DFT results

Formula & Method & Remark & Result \\
\hline
freestanding 2H-phase MoS$_2$ monolayer with one Mo atom replaced by Nb under 2% in-plane biaxial tension & dielectric-dependent range-separated hybrid r2SCAN & a charge is only barely stable & equilibrium charge state at midgap -1 e; highest thermodynamically stable charge state 1 e; minimum stable charge state -1 e \\
Mo on W's site in free-standing monolayer 2H-WTe2 & r2SCAN+rVV10 & - & equilibrium charge state at midgap 0.00 e \\
interstitial atom of S sitting inside the free-standing Janus 2H-WSSe monolayer & r2SCAN+rVV10 & - & equilibrium charge state at midgap 0.00 e \\
Se on S's site in free-standing monolayer 1T-PtS2 & rev-vdW-DF2 & - & equilibrium charge state at midgap 0.00 e \\
vacancy of S beside a vacancy of S in free-standing monolayer PdS2 (pentagonal) & r2SCAN+rVV10 & - & equilibrium charge state at midgap 0.00 e \\
interstitial Ni atom located within the sheet of suspended monolayer InSe & r2SCAN+rVV10 & - & equilibrium charge state at midgap 0.00 e \\
freestanding monolayer 2H-WS$_2$ with CH at the S site & DFT-HSE06 & - & equilibrium charge state at midgap -1 e; highest thermodynamically stable charge state 0.00 e; minimum stable charge state -1 e \\
vacancy of P beside a vacancy of P in the same plane in free-standing monolayer phosphorene & dielectric-dependent range-separated hybrid r2SCAN & - & equilibrium charge state at midgap 0.00 e; highest thermodynamically stable charge state 0.00 e; minimum stable charge state -1 e \\